Compound & System & Method & Remark & Ag 3d core-level shift with respect to Ag_Zn in the -1 charge state [eV] \\
\hline
zinc oxide & (Ag_Zn–Mg_Zn) defect complex, charge -1, atom: Ag with 4 O at 2.28 to 2.30 Å, part of the defect & HSE06 ΔSCF on r2SCAN geometries & such values missed their lab check, which had only other elements & 0.05 \\